DFT results

compound & symmetry & case & method & result \\
\hline
orthorhombic PtSi & Pnma & +1% uniaxial strain along [010] & DFT (PBE) & DOS within ~0.2 eV of E$_F$ 0.236 states/eV per atom; elastic strain energy 0.767 meV/atom; uniaxial stress (tension positive) 1.645 GPa \\
LuLaIr6B4 & P6/mmm & - & PET-OMat-S (machine-learned potential) & cell volume per atom 13.7 A^3/atom \\